Within DFT-HSE06, V6O7F5 (P1) is found to have a theoretical band gap of 1.55 eV.
LiAcBe2H8 (P-3) was studied in DFT-r2SCAN, where its theoretical band gap equals 4.17 eV.
Within DFT-HSE06, AgFeCr2O8 (P-3m1) is found to have a theoretical band gap of 2.20 eV.
CoPdTeO6 (P-31c) was studied in DFT-HSE06, where its theoretical band gap equals 2.93 eV.